First-principles data

According to HSE06 (partly with r2SCAN force constants) + T-matrix and Boltzmann transport, the point defect Ge(C) in 3C-SiC (q = +2, S = 2/2, without phonon–carrier scattering, n_def = 1×10²⁰ cm⁻³) (remark: the same calculation in r2SCAN missed its lab check on dopants that give free carriers; the defect's scattering is probably a little low; leaves out scattering by the defect's spin or reorientation; rough, as its electronic state depends on the k-points) has an average rate of phonon scattering by defects at 2 THz from bond-stiffness changes alone of 0.33 ns⁻¹, an average rate of phonon scattering by defects at 3 THz from bond-stiffness changes alone of 1.9 ns⁻¹, an average rate of phonon scattering by defects at 4 THz from bond-stiffness changes alone of 7.5 ns⁻¹, an average rate of phonon scattering by defects at 6 THz from bond-stiffness changes alone of 83 ns⁻¹, an average rate of phonon scattering by defects at 8 THz from bond-stiffness changes alone of 250 ns⁻¹ and an average rate of phonon scattering by defects at 12 THz from bond-stiffness changes alone of 110 ns⁻¹.